DFT results

1. NaCaCoH6 [F-43m], V_Na^0, 36-atom supercell, referenced to the pure elements: r2SCAN+rVV10 (remark: doubtful: it includes the strain energy of another functional's geometry) defect formation energy 3.84 eV
2. Al8PAs7 [R3], neutral As-on-Al antisite (site 4 of 4), 64-atom cell, from the pure elements: DFT (PBEsol) defect formation energy 1.46 eV
3. Hg4SiSe6 [Cc], neutral Si vacancy, 44-atom cell, from the pure elements: DFT (LDA) (remark: doubtful: it includes the strain energy of another functional's geometry) defect formation energy 2.90 eV
4. Ca2Cu4PtGe3 [P-4m2], Pt_Ge^0 (4-fold site), 30-atom supercell, referenced to the pure elements: DFT (PBEsol) defect formation energy -0.14 eV
5. θ-Al2Cu [I4/mcm], neutral Al-on-Cu antisite, 24-atom cell, Al-rich: DFT (r2SCAN) defect formation energy 0.45 eV
6. Sn4Ge2S3Te3 [Pm], neutral H interstitial, 24-atom cell, from the pure elements: DFT (r2SCAN) defect formation energy 1.41 eV
7. MgScAu4Zn2 [R-3m], Au_Mg^0, 32-atom supercell, referenced to the pure elements: DFT (r2SCAN) defect formation energy 1.51 eV
8. Y4PtSe2S [P2/m], V_S^0, 32-atom supercell, referenced to the pure elements: DFT (r2SCAN) defect formation energy 5.01 eV
9. MgPd4In3 [I4/mmm], Pd_Mg^0, 32-atom supercell, referenced to the pure elements: DFT (PBEsol) defect formation energy 0.95 eV
10. BaMnFeAs2 [I-4m2], V_Fe^0, 25-atom supercell, referenced to the pure elements: SevenNet-0 (machine-learned potential) defect formation energy 0.62 eV
11. La2PdNi4Sb3 [P-4m2], neutral Sb vacancy (5-fold site), 30-atom cell, from the pure elements: DFT (PBEsol) defect formation energy 2.72 eV
12. Ag9In2Bi [P4/mmm], C_i^0, 24-atom supercell, referenced to the pure elements: r2SCAN+D4 defect formation energy 3.81 eV
13. BaAu3Bi3 [P6_3/m], V_Bi^0, 28-atom supercell, referenced to the pure elements: PET-OMat-S (machine-learned potential) defect formation energy 0.86 eV
14. TaTi2SnSe8 [P3m1], V_Se^0 (site 2 of 8), 36-atom supercell, referenced to the pure elements: HSE06+D3(BJ) (remark: doubtful: it includes the strain energy of another functional's geometry) defect formation energy 1.63 eV
15. GaAl3P4 [Amm2], V_P^0 (next to 4 Al), 32-atom supercell, referenced to the pure elements: DFT (r2SCAN) defect formation energy 4.68 eV
16. Bi4As3 [R-3m], As_i^0, Bi-rich case, periodic cell with 28 atoms: SevenNet-0 (machine-learned potential) defect formation energy 0.56 eV
17. Y5AgCu2 [I4/mcm], Cu_i^0, 32-atom supercell, referenced to the pure elements: SevenNet-l3i5 (machine-learned potential) defect formation energy 0.12 eV
18. Ta4CuGa [I422], Ta_Ga^0, 24-atom supercell, referenced to the pure elements: hybrid DFT (HSE06) (remark: doubtful: it includes the strain energy of another functional's geometry) defect formation energy 3.31 eV
19. Mg2CdZn5O8 [R3m], Cu_i^0, 48-atom supercell, referenced to the pure elements: hybrid DFT (HSE06) (remark: doubtful: it includes the strain energy of another functional's geometry) defect formation energy 2.61 eV
20. Ba2AlTaO6 [Fm-3m], H_i^0, 40-atom supercell, referenced to the pure elements: r2SCAN+D3(BJ) defect formation energy 2.92 eV
21. ScInAlN3 [P2/m], V_N^0 (next to 1 Al, 3 In and 2 Sc), 48-atom supercell, referenced to the pure elements: hybrid DFT (HSE06) (remark: doubtful: it includes the strain energy of another functional's geometry) defect formation energy 2.91 eV
22. Ba3Ir4Ge16 [Fmmm], neutral Ge vacancy (site 4 of 4), 46-atom cell, from the pure elements: hybrid DFT (HSE06) (remark: doubtful: it includes the strain energy of another functional's geometry) defect formation energy 1.50 eV
23. LaIrPdGa2 [P4/nmm], neutral Pd vacancy, 30-atom cell, from the pure elements: DFT (r2SCAN) defect formation energy 1.56 eV
24. InGaP2 [Cm], neutral Ga vacancy (site 2 of 2), 32-atom cell, from the pure elements: AM05 (remark: doubtful: it includes the strain energy of another functional's geometry) defect formation energy 4.42 eV